Simulation summary

At the TM level, rhodium-site manganese in orthorhombic MoIr2Rh (Cmcm) (1 of 8 replaced) (remark: doubtful: it includes the strain energy of another functional's geometry) shows an energy of substitution of 0.01 eV.

At the BEEF-vdW level, a cubic AgS2(001) slab (Pa-3) (6.1 Å slab) shows an E_vac − EF of 5.50 eV.